Computed values

With r2SCAN, we obtain for ZrNiCuAl (F-43m) an ωp of 3.48 eV, a root-mean-square Fermi velocity of 4.12 ×10⁵ m/s and a ρλ of 17.3 ×10⁻¹⁶ Ω m².

Calculations on WMoFeB2 (Imm2) with r2SCAN yield an ωp of 3.24 eV, a root-mean-square Fermi velocity of 3.34 ×10⁵ m/s, a ρλ of 16.8 ×10⁻¹⁶ Ω m², a lowest free-carrier plasma energy of 2.94 eV, a plasma frequency along the direction where it is highest of 3.48 eV and a ρλ along the most favorable axis of 14.7 ×10⁻¹⁶ Ω m².

With r2SCAN, we obtain for Sc4Ag3Al (P4/mmm) an ωp of 3.96 eV, a root-mean-square Fermi velocity of 4.29 ×10⁵ m/s, a ρλ of 14.3 ×10⁻¹⁶ Ω m², a lowest free-carrier plasma energy of 2.85 eV, a plasma frequency along the direction where it is highest of 4.41 eV and a ρλ along the most favorable axis of 11.9 ×10⁻¹⁶ Ω m².

Calculations on Sr2PtZn3Sn4 (P-4m2) with r2SCAN yield an ωp of 4.83 eV, a root-mean-square Fermi velocity of 7.80 ×10⁵ m/s, a ρλ of 18.0 ×10⁻¹⁶ Ω m², a lowest free-carrier plasma energy of 3.17 eV, a plasma frequency along the direction where it is highest of 5.48 eV and a ρλ along the most favorable axis of 14.2 ×10⁻¹⁶ Ω m².

With r2SCAN, we obtain for Rh2ZrGa (I4/mmm) an ωp of 4.79 eV, a root-mean-square Fermi velocity of 7.26 ×10⁵ m/s, a ρλ of 15.7 ×10⁻¹⁶ Ω m², a lowest free-carrier plasma energy of 1.76 eV, a plasma frequency along the direction where it is highest of 7.90 eV and a ρλ along the most favorable axis of 5.88 ×10⁻¹⁶ Ω m².

With r2SCAN, we obtain for YSc3Ni8 (P3m1) an ωp of 2.35 eV, a root-mean-square Fermi velocity of 2.03 ×10⁵ m/s, a ρλ of 21.7 ×10⁻¹⁶ Ω m², a lowest free-carrier plasma energy of 2.02 eV, a plasma frequency along the direction where it is highest of 2.91 eV and a ρλ along the most favorable axis of 14.9 ×10⁻¹⁶ Ω m².

Calculations on NiSi4P4 (P1) with r2SCAN yield an ωp of 0.85 eV, a root-mean-square Fermi velocity of 2.62 ×10⁵ m/s, a ρλ of 186 ×10⁻¹⁶ Ω m², a lowest free-carrier plasma energy of 0.69 eV, a plasma frequency along the direction where it is highest of 1.00 eV and a ρλ along the most favorable axis of 149 ×10⁻¹⁶ Ω m².

With r2SCAN, we obtain for Ca2IrCuGa (Imm2) an ωp of 4.27 eV, a root-mean-square Fermi velocity of 5.72 ×10⁵ m/s, a ρλ of 16.7 ×10⁻¹⁶ Ω m², a lowest free-carrier plasma energy of 2.76 eV, a plasma frequency along the direction where it is highest of 6.01 eV and a ρλ along the most favorable axis of 9.55 ×10⁻¹⁶ Ω m².